First-principles data

Within HSE06 hybrid DFT, N2 Rh1 Y1 (No. 166) is found to have a calculated VBM–CBM gap of 2.3 eV.